According to rev-vdW-DF2//r2SCAN+rVV10, the reaction O-SiH3* + H2O + H2O → O-SiH2(OH)* + H2 + H2O (co-reactant's ligand exchange; following O-H* + SiH3(NiPr2) → O-SiH3* + HNiPr2; the grafted Si is bonded to one O of the surface) on α-cristobalite SiO<sub>2</sub>(101) with 4.9 single Si-OH groups per nm² (surface cell area 1.63 nm²) (remark: not checked against measurements) has an energy of co-adsorbing both molecules ahead of reaction (negative when bound) of -1.31 eV, a reaction energy after desorption of the gaseous product, relative to the separated reactants of -0.97 eV, a reaction energy for the lowest-energy site found, between separated reactants and separated products of -1.34 eV, a reaction energy from separated reactants to adsorbed products, before desorption of -1.68 eV and a total desorption energy for the two gaseous byproducts of 0.70 eV.

According to CCSD(T)//PBE0-D3(BJ), the gas-phase reaction Ca(OEt)2 → CaH(OEt) + MeCHO (remark: not checked against measurements) has an enthalpy change of the reaction at 298 K of 227.2 kJ mol⁻¹.

According to r²SCAN, the recoil ejection of GeH2 from the surface of H/Si<sub>0.5</sub>Ge<sub>0.5</sub>(100)-(2×1) (1 H per dimer atom) + HF (0.8 nm⁻²) (kick along the outward normal to the group GeH2 as a whole, which has 1 Ge-Si and 1 Ge-Ge bonds to the surface and whose Ge lies 1.38 Å below the highest atom, 1.22 nm² cell at 0 K) (remark: not checked against measurements) has a single-point removal energy of neutral GeH<sub>2</sub> with no geometry optimization of 4.33 eV.

According to rev-vdW-DF2, EtI adsorbed on bare θ-TaN(0001), ending in Ta (coverage 1.12 per nm², reacted: split into C2H4 (on Ta), I (on Ta) and H (on Ta), 1 C-H and 1 I-C bonds opened) (remark: the same calculation in r2SCAN+rVV10 missed its lab check; the surface is metastable, as it has a lower form; other products may be lower) has an energy of reactive adsorption from the gas phase, negative for exothermic adsorption of -5.42 eV.

At the HSE level, interstitial H in θ-Al2O3 (C2/m) (charge 0, spin 1/2, about Cs symmetry, nucleus: O with 1 H at 1.52 Å and 3 Al at 1.78 to 1.92 Å, 1.52 Å from the atom with the most spin) (remark: this charge is never the stable one) shows an integrated p spin density inside the atomic PAW sphere of 0.152 electrons.

According to r²SCAN, an O atom (bonded to 3 Ga; 2.61 Å from the defect) at interstitial H (charge -1; as H on metal; nearest metals Ga at 1.6 Å, Ga at 2.0 Å, Ga at 2.7 Å, Ga at 2.8 Å and Ga at 3.2 Å) in amorphous Ga<sub>2</sub>O<sub>3</sub> (remark: not checked against measurements; a learned potential made the glass; usually not the lowest form at this charge; without the cell's charged background, about 0.2 eV higher per unit of positive charge; with the core hole its sign may differ) has an initial-state O 1s core-level binding energy shift relative to the O average in the defect-free film of -0.25 eV and an initial-state chemical shift of the O 1s XPS binding energy from the same atom's defect-free value of 0.21 eV.

At the B2GP-PLYP-D3(BJ)//ωB97X-D3(BJ) level, the gas-phase dissociation GaMe(AsH3) → Ga(AsH3) + CH3 (remark: not checked against measurements) shows a dissociation energy at 0 K of 2.56 eV.

At the GGA-PBEsol level, Cu at a Ru site of the [1-10] Σ9 (221) symmetric tilt grain boundary in RuAl with the CsCl structure (A = 0.80 nm² per solute) (remark: not checked against measurements) shows a segregation energy at the most stable site, relative to a substitutional site in bulk RuAl (negative = favorable segregation) of -0.17 eV.

According to scalar-relativistic r2SCAN, an isolated neutral He–He atom pair (lowest-lying electronic state obtained) has an energy of the next electron configuration found above the lowest at 0.15 Å separation of 0.88 eV, an energy of the next electron configuration found above the lowest at 0.2 Å separation of 0.32 eV, an energy of the next electron configuration found above the lowest at 0.35 Å separation of 0.08 eV and an energy of the next electron configuration found above the lowest at 0.4 Å separation of 0.86 eV.

At the DD-PBE0 level, an O vacancy in amorphous In-Ga-Zn oxide (In:Ga:Zn = 1:3:2) (32 sampled sites that can trap electrons, Fermi level at the conduction band minimum) (remark: a learned potential made the glass; not checked against measurements) shows a site fraction with stable q = 0 of 100 %.

According to r²SCAN, Al on Ti's site in rock-salt TiN (Fm-3m) (remark: not checked against measurements) has an elastic dipole P, with P<sub>ij</sub> = P δ<sub>ij</sub> (positive for expansion of the host) of -3.6 eV.

According to r2SCAN-D4//ωB97X-D3(BJ), the gas-phase dissociative electron attachment e⁻ + GaMeCl → GaCl⁻ + CH3 (remark: not checked against measurements) has a thermochemical reaction threshold ΔE(0 K) of 0.54 eV.

At the RPBE ΔSCF on r2SCAN+rVV10 geometries level, a surface Ru atom (bonded to 9 Ru, and to 2 C of the adsorbate; level with the adsorbate-free surface's top heavy atom; one of 2 alike) beside intact adsorbed MgCp2 on bare (0001)-oriented ruthenium surface (0.99 nm⁻² coverage) (remark: its lab check passed, but had no case like this; partly dissociated, with a bond stretched by over 18%) shows a Ru 3d5/2 binding energy (referenced to the Fermi level, calibrated to one measured line) of 279.74 eV and a Ru 3d5/2 CLS relative to the substrate component of -0.25 eV.

At the ωB97M-V//ωB97X-D3(BJ) level, the gas-phase dissociative ionization e⁻ + SnMe3(NCO) → SnMe2(NCO) + CH3⁺ + 2 e⁻ (remark: not checked against measurements) shows a thermochemical reaction threshold ΔE(0 K) of 12.70 eV.

According to r²SCAN, a Ga atom (bonded to 4 O; 3.69 Å from the defect) at an O vacancy (charge +2; the missing O was bonded to 2 In and 1 Ga; nearest metals In at 2.1 Å, Ga at 2.4 Å, In at 2.8 Å, In at 3.1 Å and In at 3.5 Å) in amorphous In-Ga-O with In:Ga = 3:1 (remark: not checked against measurements; a learned potential made the glass; includes a lasting rearrangement of the glass; without the cell's charged background, about 0.2 eV higher per unit of positive charge; with the core hole its sign may differ) has an initial-state Ga 1s core-level binding energy shift relative to the Ga average in the defect-free film of 0.11 eV and an initial-state chemical shift of the Ga 1s XPS binding energy from the same atom's defect-free value of 0.20 eV.

According to r2SCAN+rVV10//rev-vdW-DF2, TaH3Cp2 adsorbed on Si-terminated TaSi2(10-12) (remark: the same calculation in rev-vdW-DF2 missed its lab check on binding energies) has a Gibbs free energy change on adsorption (harmonic) at 200 °C and 10 Pa of -0.17 eV, a Gibbs free energy change on adsorption (harmonic) at 300 °C and 10 Pa of 0.11 eV and a Gibbs free energy change on adsorption (harmonic) at 400 °C and 10 Pa of 0.38 eV.